| Compound | Space group | Functional | Remark | Bulk-to-shear modulus ratio | Speed of sound (longitudinal) [km s⁻¹] | Shear-wave speed cs [km s⁻¹] | Average acoustic velocity [km s⁻¹] | Debye temperature θD [K] | κ_min [W/(m K)] |
|---|---|---|---|---|---|---|---|---|---|
| Y₄MgRuCu₂ | R3̄m | r²SCAN | metallic, and in good metals electrons carry most of the heat | 2.66 | 4.28 | 2.14 | 2.40 | 255 | 0.61 |
| MgAgGa | P-62m | r²SCAN | metallic, and in good metals electrons carry most of the heat | 2.19 | 4.32 | 2.30 | 2.57 | 294 | 0.73 |